crystal & system & theory & remark & result \\
\hline
TiO2(110) (rutile, clean surface) & surface Ti atom (bonded to 5 O, and to N of the adsorbate; 0.9 Å below the adsorbate-free surface's top heavy atom) beside reacted Hf(NMe2)4 (split into C6H18HfN3 (on O and Ti) and C2H6N (on Ti)), surface concentration Γ = 0.87 nm⁻² & r²SCAN ΔSCF on r²SCAN+rVV10 geometries & its lab check passed, but had no case like this; other products may be lower; less sure, as electrons probably drifted into a level that the hole pulls down; less sure for a transition metal in a compound & core-level Ti 2p3/2 binding-energy shift (relative to the substrate's own line) -0.38 eV; final-state (screening) part of the Ti 2p3/2 shift (relative to the substrate's own line) 0.05 eV \\
NH-terminated TiN(111) (1 ML of NH on the sites of the next N layer) & surface Ti atom (bonded to 3 N, and to 2 F of the adsorbate; 0.9 Å above the adsorbate-free surface's top heavy atom) beside reacted SF6 (split into F4S (with no bond to the surface) and 2 × F (on Ti)), surface concentration Γ = 1.08 nm⁻² & RPBE ΔSCF on r²SCAN+rVV10 geometries & its lab check passed, but had no case like this; an idealized termination; other products may be lower & core-level Ti 2p3/2 binding-energy shift (relative to the substrate's own line) 1.29 eV \\